DFT results

Ag2 Hg1 O1 Se2 Si1 Te1 (Cm, No. 8) was studied in DFT-HSE06, where its ρ_calc equals 6.072 g/cm^3, its mean nearest-neighbour distance equals 2.210 angstrom, its cell parameter a equals 8.948 angstrom, its unit-cell parameter b equals 8.054 angstrom, its unit cell dimension c equals 7.017 angstrom and its β (conventional cell) equals 126.2 degrees.

Within HSE06+D3, ordered MoS1.5Se0.5 (P1, No. 1) is found to have a ρ_calc of 5.563 g/cm^3, a mean nearest-neighbour distance of 2.399 angstrom and a mean Se–neighbor distance (3 nearest neighbors) of 2.503 angstrom.

Within DFT-r2SCAN, Ag1 Cu1 In2 S3 Te1 (Cm, No. 8) is found to have a ρ_calc of 5.226 g/cm^3, a mean nearest-neighbour distance of 2.420 angstrom, a cell parameter a of 8.167 angstrom, a unit-cell parameter b of 8.336 angstrom, a unit cell dimension c of 7.059 angstrom and a β (conventional cell) of 124.3 degrees.

B6 Nb2 V1 (R-3m, No. 166) was studied in DFT-r2SCAN, where its ρ_calc equals 6.315 g/cm^3, its mean nearest-neighbour distance equals 1.961 angstrom, its cell parameter a equals 5.314 angstrom, its unit cell dimension c equals 9.731 angstrom, its mean V–neighbor distance (12 nearest neighbors) equals 2.396 angstrom and its mean Nb–neighbor distance (12 nearest neighbors) equals 2.404 angstrom.

Ba2 Ca2 Cd1 Zn1 (Pm, No. 6) was studied in DFT-r2SCAN, where its ρ_calc equals 3.594 g/cm^3, its mean nearest-neighbour distance equals 3.172 angstrom, its mean Zn–neighbor distance (2 nearest neighbors) equals 2.816 angstrom and its mean Cd–neighbor distance (2 nearest neighbors) equals 2.816 angstrom.

Within DFT-r2SCAN, Al3 Ge1 Mn3 Si2 (Fmm2, No. 42) is found to have a ρ_calc of 5.683 g/cm^3, a mean nearest-neighbour distance of 2.448 angstrom, a cell parameter a of 4.288 angstrom, a unit-cell parameter b of 12.86 angstrom, a unit cell dimension c of 7.938 angstrom and a mean Si–neighbor distance (14 nearest neighbors) of 2.681 angstrom.

ordered InTe0.5S0.5 (Pmn21, No. 31) was studied in DFT-PBEsol, where its ρ_calc equals 5.908 g/cm^3, its mean nearest-neighbour distance equals 2.629 angstrom, its cell parameter a equals 4.195 angstrom, its unit-cell parameter b equals 4.683 angstrom, its unit cell dimension c equals 11.14 angstrom and its mean S–neighbor distance (3 nearest neighbors) equals 2.592 angstrom.

Within DFT-r2SCAN, Al4 S1 Se3 Te2 (Cm, No. 8) is found to have a ρ_calc of 3.741 g/cm^3, a mean nearest-neighbour distance of 2.399 angstrom, a cell parameter a of 12.72 angstrom, a unit-cell parameter b of 7.263 angstrom, a unit cell dimension c of 7.269 angstrom and a β (conventional cell) of 123.4 degrees.

O3 Y2 (R-3c, No. 167) was studied in DFT-PBEsol, where its ρ_calc equals 5.251 g/cm^3, its mean nearest-neighbour distance equals 2.224 angstrom, its cell parameter a equals 5.753 angstrom, its unit cell dimension c equals 14.95 angstrom and its mean Y–neighbor distance (6 nearest neighbors) equals 2.280 angstrom. Experimentally, O3 Y2 (cubic, Mn2O3 type, Ia-3) has a density of 5.01 g/cm³ (X-ray cell dimensions).

Cd2 Mg1 S1 Te3 Zn1 (Cm, No. 8) was studied in DFT-HSE06, where its ρ_calc equals 4.965 g/cm^3, its mean nearest-neighbour distance equals 2.571 angstrom, its cell parameter a equals 8.830 angstrom, its unit-cell parameter b equals 8.854 angstrom, its unit cell dimension c equals 6.240 angstrom and its β (conventional cell) equals 90.60 degrees.

Within DFT-PBEsol, Co8 Fe1 Ni2 Ru5 (I-42m, No. 121) is found to have a ρ_calc of 10.66 g/cm^3, a mean nearest-neighbour distance of 2.486 angstrom, a cell parameter a of 5.014 angstrom, a unit cell dimension c of 14.26 angstrom, a mean Fe–neighbor distance (12 nearest neighbors) of 2.502 angstrom and a mean Ru–neighbor distance (12 nearest neighbors) of 2.515 angstrom.

Within DFT-r2SCAN, Cu1 Ga1 Hg2 S3 Te1 (Cm, No. 8) is found to have a ρ_calc of 6.499 g/cm^3, a mean nearest-neighbour distance of 2.407 angstrom, a cell parameter a of 8.191 angstrom, a unit-cell parameter b of 7.993 angstrom, a unit cell dimension c of 7.188 angstrom and a β (conventional cell) of 124.6 degrees.